Ho2O2Te (P-3m1, No. 164), lattice fixed to that of Ho2O2Se | DFT-PBEsol (remark: doubtful) | density of states N(E) averaged over approximately EF ± 0.2 eV 1.031 states/eV per atom | spin polarisation near the Fermi level -89.97 %